Simulation summary

Compound, Symmetry, Theory, Result
(211) Zr4Ga5 surface, I4/mmm, DFT-r2SCAN, surface energy 1.64 J/m²
Ge8Te7S, R3m, r2SCAN+rVV10, lattice thermal conductivity in its best direction at 300 K by the Boltzmann equation in r2SCAN 2.13 W/(m K)